MACE-MPA-0 (machine-learned potential) run on Nb2Mo3 intermetallic (C2/m, #12) finished: lowest optical phonon at the zone centre (negative if imaginary) = 151.1 cm⁻¹
SCAN run on Cd2Sn3O8 (C2/m), (110) surface, 10.9 Å film finished: electron affinity = 5.6 eV
GGA-PBEsol run on ordered Cs0.75Rb0.25O (C2, #5) finished: mean distance from Cs to its 6 nearest neighbours = 2.952 Å, mean distance from Rb to its 6 nearest neighbours = 2.893 Å
revPBE+D3(BJ) run on Se2S (C2) finished: mean electron mass = 0.17 electron masses
PET-MAD-S 1.6 (machine-learned potential) run on LaB12 (Fm-3m) finished: energy of formation = -0.2 eV per atom
r²SCAN run on HfZrGe2O8 (C2), In substituting for Ge (site 1 of 2), 1 in 4 finished: substitution energy = 2.9 eV
PBE0@PBE run on wurtzite CdTe(10-10) surface, 4.0 Å thick finished: ionization potential = 6.2 eV [experiment: CdTe (F-43m): ionisation energy = 5.7 eV]
r²SCAN run on WGeSi(010) surface (Cmmm, #65), 4.0 Å thick finished: work function = 4.6 eV
PBE+D3(BJ) run on ordered CuS0.5Te0.5 (P4mm, #99), two-dimensional (2D) nanosheet, 1 monolayer finished: cleavage energy = 0.8 J/m²
GGA-PBEsol run on PdNi3 intermetallic, (110)-cut slab, approx. thickness: 8 Å, orientation: {111} (parent cubic basis), substitution: In for outermost Pd finished: mean distance to the nearest neighbour = 2.444 Å, height between the outermost atoms = 7.077 Å, distance from a replaced site to the nearest atom of the rest of the film = 2.603 Å
PBE+D3(BJ) run on In3Al2GaS3Se3 (Cm, #8) finished: calculated band gap = 1.0 eV
GGA-PBE run on potassium gold tin germanide K2Au8Sn3Ge (Fmm2, #42) (remark: doubtful: the cell and its end members may not have kept one structure) finished: energy of mixing from KAu4Sn2 and KAu4Ge2 in the I4/mcm structure = 2.591 meV/atom
GGA-PBE run on Ta5AuS (F-43m), neutral S interstitial, 28-atom cell finished: density of states within about 0.4 eV of the Fermi level = 0.582 states/eV per atom
MACE-MPA-0 (machine-learned potential) run on scandium indium gallium nitride Sc2InGaN4 (P4/mmm, #123) finished: energy of formation = -0.9 eV per atom
PBE+D3 run on Si2GeO6 (C222, #21) finished: calculated band gap = 4.5 eV
DFT-LDA run on GaAlSb2 (R3m) finished: energy of formation = -0.1 eV per atom
revPBE run on niobium chromium phosphide NbCrP (Pnma, #62), zirconium on the niobium site (ZrNb), dopant: Zr, 25% (remark: doubtful: the cell's symmetry or starting geometry may have kept it from a lower structure) finished: density of states within about 0.4 eV of the Fermi level = 0.791 states/eV per atom, spin polarisation near the Fermi level = 24.63 %, net spin moment of the cell = 5.459 μB, largest spin moment on one atom = 1.327 μB
BLYP run on LaYO3 (P3m1), (11-20) surface, 9.5 Å film (remark: doubtful: it includes the strain energy of another functional's geometry) finished: surface energy = 0.9 J/m²
PET-OMat-S (machine-learned potential) run on HfZrSi2O8 (I-4m2), neutral H interstitial, 36-atom cell, from the pure elements finished: defect formation energy = 0.9 eV
DFT-LDA run on Al3Zn (Pm-3m), (111) surface, 9.3 Å film finished: work function = 4.1 eV
PBE+D3(BJ) run on NaLiSiH6(110) surface (F-43m, #216), 5.0 Å thick (remark: doubtful: it includes the strain energy of another functional's geometry) finished: surface energy = 0.5 J/m²
revPBE+D3(BJ) run on silver copper iodide AgCuI2 (P2_1/m, #11), two-dimensional (2D) nanosheet, layer count 2 finished: ionization potential = 4.8 eV
PET-MAD-S 1.6 (machine-learned potential) run on Ag2Ga2SeS3 (C2, #5) finished: volume = 22 Å³ per atom
r²SCAN run on c-Si(001) surface, film thickness: 4.1 Å, termination: H finished: electron affinity = 3.3 eV
GGA-PBEsol run on CoNiGe2Si2 (R-3m), (11-20) surface, 3.9 Å film finished: density of states within about 0.2 eV of the Fermi level = 0.457 states/eV per atom
GGA-PBEsol run on GeSi2N4 (P21/m), (010) surface, 4.4 Å film finished: mean distance to the nearest neighbour = 1.709 Å, distance between the film's outermost nuclei = 3.683 Å, shortest distance between two atoms = 1.621 Å
r²SCAN run on ordered GaAs0.8Sb0.2 (Cm, #8), neutral arsenic monovacancy (VAs) (site 4 of 4), 30-atom cell, chemical potentials of the pure elements (remark: doubtful) finished: defect formation energy = 3.3 eV
GGA-PBEsol run on tantalum oxide Ta2O5 (Pmmn, #59), (010) surface, 13.0 Å thick finished: surface energy = 0.7 J/m²
GGA-PBEsol run on indium gallium aluminum phosphide In2Ga2AlP5 (Imm2, #44), (010) surface, 6.0 Å thick finished: electron affinity = 5.0 eV
PET-OMat-S (machine-learned potential) run on yttrium indium nitride YIn3N4 (Cmmm, #65) finished: volume = 13 Å³ per atom
HSE run on zinc-blende InSb(110) surface (F-43m, #216), 6.9 Å thick finished: electron affinity = 4.3 eV [experiment: electron affinity = 4.59 eV (single crystal, (110) face, photoelectric threshold minus gap)]
GGA-PBE run on sodium silver antimonide Na2AgSb (Cmcm, #63), germanium on the antimony site (GeSb), dopant: Ge, 12.5% finished: lattice constant a = 9.329 Å, lattice constant b = 7.829 Å, lattice constant c = 5.816 Å, mean distance from the doped site to its 2 nearest neighbours = 2.601 Å, change in volume per atom = -1.312 %